Calculated properties

PBEsol predicts that FeCo (R-3m, No. 166) has a density of 8.796 g/cm³, a mean distance to the nearest neighbour of 2.476 Å, a lattice constant a of 2.492 Å, a lattice constant c of 12.09 Å and a mean distance from the Co site to its 12 nearest neighbours of 2.484 Å. Experimentally, FeCo (wairauite, Pm-3m) has a density of 8.23 g/cm³ (calculated from X-ray cell).
PBE predicts that Al₅P₃As₂ (I-4m2, No. 119) has a volume of 21.9 Å³/atom.
LDA gives wurtzite SiGe (uniaxial strain ε = +1.2% along [11-20]) a lowest optical phonon at the zone centre (negative if imaginary) of 71.42 cm⁻¹.
WC gives ScInYGaN₄ (P2/m, No. 10) (uniaxial strain ε = -1.6% along [100]) a calculated band gap of 0.19 eV.
rigid-ion Morse (force field) predicts that Zr₂GeSiO₈ (I-4, No. 82) has a volume of 10.2 Å³/atom.
SevenNet-0 (machine-learned potential) gives SnSi3O8 (Cmmm) (+3.38% shear strain between [010] and [001]) an energy relative to the unstrained cell of 3.405 meV/atom and a shear stress of 3.537 GPa.
vdW-DF-cx predicts that MgZnSSe (P3m1, No. 156) has a volume of 23.4 Å³/atom.
PBE0@PBE predicts that PbGe2SiS5 (Cm) has a calculated band gap of 1.85 eV.
EAM (force field) gives Fe₄Co₃Ni (P4/mmm, No. 123) an elastic constant C44 of 122.6 GPa.
AM05 predicts that AgAl (P-6m2) has a density of states within about 0.2 eV of the Fermi level of 0.237 states/eV per atom and a mean Fermi velocity of 9.967 10⁵ m/s.
r²SCAN predicts that CoPd (R-3m, No. 166) (uniaxial strain ε = -1.5% along [0001]) has a density of states within about 0.2 eV of the Fermi level of 0.992 states/eV per atom, a mean Fermi velocity of 3.832 10⁵ m/s, a spin polarisation near the Fermi level of -75.29 % and a largest spin moment on one atom of 2.063 μB. Experiment gives unstrained CoPd (phase not stated) an ordered moment of 1.97 μB (for Co, neutron diffraction).
LDA gives RbLiMgF₄ (P4/mmm, No. 123) (under 4 GPa) a volume of 12.9 Å³/atom.